[r2SCAN+rVV10] Ca1 Hf1 Se3 [P63/mmc]: interband ε2 (0.5 eV) = 4.5, interband ε2 (0.75 eV) = 4.5, interband ε2 (1 eV) = 8.5, interband ε2 (1.25 eV) = 8.4, interband ε2 (1.5 eV) = 3.4, interband ε2 (2 eV) = 3.6
[r2SCAN meta-GGA] Al5 La2 Zn3 [Ibam]: interband ε2 (0.5 eV) = 49, interband ε2 (0.75 eV) = 43, interband ε2 (1 eV) = 41, interband ε2 (1.25 eV) = 35, interband ε2 (1.5 eV) = 29, interband ε2 (2 eV) = 28
[r2SCAN meta-GGA] CaScAgAu [P4mm]: interband ε2 (0.5 eV) = 67, interband ε2 (0.75 eV) = 49, interband ε2 (1 eV) = 15, interband ε2 (1.25 eV) = 9.4, interband ε2 (1.5 eV) = 9.0, interband ε2 (2 eV) = 8.1
[r2SCAN meta-GGA] Mg1 Rh2 W1 [P4/mmm]: interband ε2 (3 eV) = 17, interband ε2 (5 eV) = 11
[r2SCAN meta-GGA] Ge5 Ir3 Sr2 [Ibam]: interband ε2 (0.5 eV) = 64, interband ε2 (0.75 eV) = 36, interband ε2 (1 eV) = 24, interband ε2 (1.25 eV) = 20, interband ε2 (1.5 eV) = 22, interband ε2 (2 eV) = 15
[r2SCAN meta-GGA] Au2 Sb1 Sc5 [I4/mcm]: interband ε2 (3 eV) = 11, interband ε2 (5 eV) = 6.5
[r2SCAN meta-GGA] Cu1 Ga4 Pt3 Y2 [P-4m2]: interband ε2 (3 eV) = 7.7, interband ε2 (5 eV) = 7.7
[r2SCAN meta-GGA] Pd4CuGa [Cmmm]: interband ε2 (3 eV) = 9.8, interband ε2 (5 eV) = 5.5
[r2SCAN meta-GGA] Ge1 P4 [P21/c]: interband ε2 (3 eV) = 18, interband ε2 (5 eV) = 13
[r2SCAN meta-GGA] Ge1 Pr2 Rh3 [R-3m]: interband ε2 (3 eV) = 16, interband ε2 (5 eV) = 8.9
[r2SCAN meta-GGA] Pd1 Sc1 Sn1 [P-62m]: interband ε2 (0.5 eV) = 35, interband ε2 (0.75 eV) = 25, interband ε2 (1 eV) = 17, interband ε2 (1.25 eV) = 18, interband ε2 (1.5 eV) = 17, interband ε2 (2 eV) = 17
[r2SCAN meta-GGA] Ag2 Ba1 Mg1 Zn1 [Imm2]: interband ε2 (0.5 eV) = 99, interband ε2 (0.75 eV) = 61, interband ε2 (1 eV) = 44, interband ε2 (1.25 eV) = 29, interband ε2 (1.5 eV) = 15, interband ε2 (2 eV) = 9.5
[r2SCAN meta-GGA] Ca2 In3 Mg1 Zn4 [P-4m2]: interband ε2 (3 eV) = 15, interband ε2 (5 eV) = 4.0
[r2SCAN meta-GGA] Ni4 S1 [P-421c]: interband ε2 (3 eV) = 15, interband ε2 (5 eV) = 6.6
[r2SCAN meta-GGA] ordered Sc2ZnGa0.5Al0.5 [R-3m]: interband ε2 (3 eV) = 13, interband ε2 (5 eV) = 7.2
[r2SCAN meta-GGA] Au5 In1 Sc6 [Immm]: interband ε2 (3 eV) = 9.2, interband ε2 (5 eV) = 8.4
[r2SCAN meta-GGA] Co1 Ge2 Ir1 Mn2 Ti2 [P-4m2]: interband ε2 (3 eV) = 33, interband ε2 (5 eV) = 12
[r2SCAN meta-GGA] C1 Se1 Te2 Y4 [P2/m]: interband ε2 (3 eV) = 5.7, interband ε2 (5 eV) = 9.3
[r2SCAN meta-GGA] Cd1 Cs2 F6 Na1 [Fm-3m]: interband ε2 (3 eV) = 0.00, interband ε2 (5 eV) = 0.03
[r2SCAN meta-GGA] SrZrPd2 [P4/mmm]: interband ε2 (0.5 eV) = 26, interband ε2 (0.75 eV) = 38, interband ε2 (1 eV) = 41, interband ε2 (1.25 eV) = 20, interband ε2 (1.5 eV) = 15, interband ε2 (2 eV) = 14
[r2SCAN meta-GGA] LuOsB4 [Pbam]: interband ε2 (3 eV) = 13, interband ε2 (5 eV) = 12
[r2SCAN meta-GGA] Au3 Ni2 Ti3 [P-62m]: interband ε2 (3 eV) = 18, interband ε2 (5 eV) = 6.1
[r2SCAN meta-GGA] Al1 Ni5 [Cmmm]: interband ε2 (0.5 eV) = 82, interband ε2 (0.75 eV) = 62, interband ε2 (1 eV) = 52, interband ε2 (1.25 eV) = 40, interband ε2 (1.5 eV) = 31, interband ε2 (2 eV) = 22
[r2SCAN+rVV10] Bi2 La1 Mg1 [P4/nmm]: interband ε2 (3 eV) = 18, interband ε2 (5 eV) = 7.5